Computed values

| Compound | System | Method | Normal kinetic energy of SiCl at 120.4 fs [eV] | Normal kinetic energy of SiCl at 182 fs [eV] |
|---|---|---|---|---|
| Si(110), with one H on each top Si atom, then modified (added HCl: 0.8 per nm²) | recoil ejection of SiCl from the surface, kick along the outward normal to the group SiCl as a whole, which has 3 Si-Si bonds to the surface and whose Si lies 2.59 Å below the highest atom, 1.25 nm² cell at 0 K, one trajectory after a recoil of 10.49 eV | r²SCAN molecular dynamics | 0.31 | 0.15 |